Q: What does r2SCAN give for an ordered alloy formed by replacing 1 out of every 16 Mo atoms with Ir in molybdenum (Mo) in Im$\bar{3}$m, No. 229 (neutral Mo$_{15}$Ir supercell, space group Pm-3m, uniaxial tension along [100], transverse stresses relaxed)?
A: The lateral strain normal to both the tensile axis and [010] at 12.5% elongation is -3.7 %, the lateral strain normal to both the tensile axis and [010] at 13.8% elongation is -4.2 % and the lateral strain normal to both the tensile axis and [010] at 15% elongation is -4.8 %.